formula; theory; relative energy E_rel (reference: I41/amd structure) [meV per atom]
low quartz (SiO2); non-SCC DFTB (tight binding); -9.00